rVV10 predicts that HfPtSe2Te2 (space group Pm) has an energy of formation of -0.61 eV/atom.
hybrid DFT (HSE06) predicts that hexagonal BeKSb (space group #187) (remark: doubtful: it includes the strain energy of another functional's geometry) has an energy of formation of -0.30 eV/atom.